GdIrSi3 (space group I4mm) / PBEsol+SOC / calculated energy band gap 0.00 eV
Ti3C2 (titanium carbide) (space group R3m, #160) / r2SCAN / DOS near EF (about ±0.2 eV) 0.615 states/eV per atom / direction-averaged ωp 2.616 eV / ab-plane unscreened plasma frequency 2.821 eV / Drude plasma energy ħω_p along the c axis 2.148 eV / directionally averaged resistivity–mean free path product 20.54 10⁻¹⁶ Ω m² / ρ0λ within the basal plane 18.75 10⁻¹⁶ Ω m²